crystal  case  theory  remark  energy required to form the defect in charge state -1 [eV]
F interstitial in an amorphous In-Zn mixed oxide (In:Zn = 1:3 by moles of metal)  at a site where it rests at charge -1 as a fluoride ion, with F bonded to Zn at 2.06 Å, Zn at 2.10 Å, Fermi level at the conduction band minimum, against ½F2  HSE06 (relaxed in HSE06)  a learned potential made the glass; not checked against measurements; one site in one model  -2.49